Calculated properties

Formula & Symmetry & Case & Method & Remark & Result & observed \\
\hline
InScYN$_3$ & I4mm & - & PBE & doubtful & electron effective mass m* 0.31 m_e & - \\
Na2Ni2CS & P4mm & +2% biaxial strain in the (001) plane & PBEsol & - & unit cell dimension a 3.624 Å; c-axis length 7.910 Å; mass per unit volume 3.315 g/cm^3; mean nearest-neighbour distance 2.298 Å; shortest S nearest-neighbour distance 2.326 Å; largest S–ligand distance in the first coordination shell 2.326 Å & - \\
Sn$_2$CoAg$_5$ & Pmm2 & under 2.5 GPa pressure & PET-OMat-S (machine-learned potential) & - & mean atomic volume 17.8 Å^3/atom & - \\
lithium aluminum telluride & R3m & - & PBEsol & - & E$_{form}$ -0.56 eV per atom & - \\
Cd2SSe & Cm & -0.5% biaxial strain in the (100) plane & PBE0 & - & theoretical E$_g$^dir 2.368 eV & - \\
Al6PAs4Sb & R3 & - & mBJ & - & directionally averaged hole effective mass (harmonic mean) 0.360 m_e & - \\
Si$_4$GeCSn$_2$ & Cm & biaxially strained by +1.5% in the (001) plane, cell otherwise fixed & MACE-MPA-0 (machine-learned potential) & - & energy relative to the unstrained structure 4.794 meV atom⁻¹; mean in-plane stress σ$_∥$ (positive = tensile) 2.304 GPa & - \\
Ag$_2$Co$_2$MnMg & P2$_1$/m & under uniaxial strain of -2.25% in the [001] direction & PBE & - & magnetization M 0.90 μB/atom & - \\
ordered PbS$_{0.5}$Se$_{0.5}$ & - & atomically thin sheet, -2% in-plane uniaxial strain perpendicular to the shortest lattice vector & PBE & - & energy relative to the unstrained structure 1.483 meV atom⁻¹; uniaxial membrane stress (negative in compression) -0.518 N/m & - \\
PbAs$_2$S$_4$ & Pnma & under uniaxial strain of -2.25% in the [001] direction & HSE06@PBE & - & theoretical band gap 1.34 eV & - \\
AlGaInP$_3$ & Cm & - & r²SCAN & - & theoretical band gap 1.86 eV & - \\
Ni$_2$PdRuSi$_4$ & Pm & - & PBEsol & - & unit cell dimension a 5.517 Å; lattice parameter b 3.073 Å; c-axis length 6.085 Å; mass per unit volume 7.037 g/cm^3; mean nearest-neighbour distance 2.333 Å; ∠(a, c) of the conventional cell 90.20 degrees & - \\
YMn3V3Ge6 & P6mm & - & AM05 & - & density of states within about 0.4 eV of the Fermi energy 0.613 states/eV per atom; spin polarization around the Fermi energy 20.02 %; maximum spin magnetic moment on a single atom 1.983 μ_B & - \\
ordered Sn$_{0.25}$Si$_{0.75}$O$_2$ & R3m & - & PBEsol & - & directionally averaged hole effective mass (harmonic mean) 1.978 m_e & - \\
SrSc2NbO6 & R32 & - & MS2 & doubtful: it includes the strain energy of another functional's geometry & E$_{form}$ -3.04 eV per atom & - \\
Nb$_2$W & P$\bar{3}$m1 & ε$_{biax}$ = -0.5% in the (0001) plane & PBE & - & mean atomic volume 17.3 Å^3/atom & - \\
Sn$_2$CuAuNi$_4$ & R$\bar{3}$m & - & PBEsol & - & E$_{form}$ -0.17 eV per atom & - \\
ScAuSe$_2$ & I4$_1$/amd & - & PET-MAD-S 1.6 (machine-learned potential) & - & mean atomic volume 22.4 Å^3/atom & - \\
B3Al2Sb5 & I-4m2 & +0.5% biaxial strain in the (001) plane & optB88-vdW & - & theoretical E$_g$^dir 0.219 eV & - \\
calcium selenide & Fm$\bar{3}$m & - & LDA & - & theoretical E$_g$^dir 2.704 eV & smallest direct gap = 4.9 eV (NaCl structure, 2 K, at X) \\
ZrTiN2 & P-6m2 & +1.5% biaxial strain in the (0001) plane, other dimensions held & PET-MAD-S 1.6 (machine-learned potential) & - & softest optical mode frequency at q = 0 (negative if unstable) 194.4 cm^-1 & - \\
Sc$_2$PI$_3$ & P4/mmm & - & BLYP & - & second-order elastic constant C$_{33}$ 112.5 GPa; second-order elastic constant C$_{44}$ 15.49 GPa; ν (Hill average) 0.256; longitudinal sound velocity v$_l$ (polycrystalline) 4.158 km/s; transverse acoustic velocity v$_T$ in polycrystalline form 2.381 km/s; elastic-constant Debye temperature T$_D$ 248.2 K & - \\
PtPd2IrSi4 & Pm & - & PBE & doubtful: the k-mesh, or the interpolation on it, may be too coarse & density of states within about 0.2 eV of the Fermi energy 0.261 states/eV per atom & - \\
CdFeO2 & P4/mmm & - & LDA (VWN) & - & density of states within about 0.2 eV of the Fermi energy 0.558 states/eV per atom; mean Fermi velocity ⟨v$_F$⟩ 3.337 10⁵ m/s; spin polarization around the Fermi energy -63.70 %; maximum spin magnetic moment on a single atom 2.780 μ_B & - \\
ordered In$_{0.375}$Ga$_{0.25}$Al$_{0.375}$P & Cm & ε$_{biax}$ = +0.75% in the (001) plane & r²SCAN & - & largest Al–ligand distance in the first coordination shell 2.428 Å; out-of-plane strain ε$_⊥$ for the (001) orientation -0.433 % & - \\
RbSrFe4As4 & C2/m & - & SevenNet-l3i5 (machine-learned potential) & - & softest optical mode frequency at q = 0 (negative if unstable) 63.45 cm^-1 & - \\
TaWS$_4$ & P$\bar{3}$m1 & - & rVV10 & - & bulk modulus K 58 GPa & - \\
Mo3ReS5Se3 & P3m1 & +3% uniaxial strain along [1-100] & PBE+D3(BJ) & - & unit cell dimension a 3.278 Å; c-axis length 24.33 Å; mass per unit volume 6.515 g/cm^3; mean nearest-neighbour distance 2.438 Å; shortest Mo nearest-neighbour distance 2.405 Å; largest Mo–ligand distance in the first coordination shell 2.545 Å & - \\
Al$_7$P$_3$As$_2$Sb$_2$ & R3m & - & LDA & - & directionally averaged hole effective mass (harmonic mean) 0.263 m_e & - \\
InB$_3$N$_2$P$_2$ & P3m1 & - & rev-vdW-DF2 & - & E$_{form}$ 0.46 eV per atom & - \\
wurtzite BeO & P63mc & +0.5% biaxial strain in the (0001) plane & PBEsol & - & unit cell dimension a 2.710 Å; c-axis length 4.369 Å; mass per unit volume 2.990 g/cm^3; mean nearest-neighbour distance 1.652 Å; shortest Be nearest-neighbour distance 1.652 Å; largest Be–ligand distance in the first coordination shell 1.654 Å & unstrained BeO (P63mc): density = 3.03 g/cm³ (293 K); unstrained BeO (wurtzite, P63mc): a = 2.698, c = 4.38 Å (298 K) \\
SbP$_5$As$_6$ & Cm & - & r²SCAN & - & density of states within about 0.4 eV of the Fermi energy 0.132 states/eV per atom & - \\